| compound | functional | remark | Hf-N bond length in the transition state (breaking bond) [angstrom] | TS N···H distance (bond formation) [angstrom] | absolute value of the transition-state imaginary frequency, frozen slab [cm-1] | net Bader charge of the adsorbate at the transition state [e] | change in forward activation energy on including zero-point energy [eV] |
|---|---|---|---|---|---|---|---|
| reaction Hf(N(CH3)2)(NH2)* + H* → Hf(NH2)* + HN(CH3)2* on Hf/N-terminated HfN(100) | rev-vdW-DF2 | the program warned about an electronic state; the saddle is only one stage's, and another may be higher; DFT didn't follow the whole path | 3.78 | 1.03 | 77 | -0.06 | 0.14 |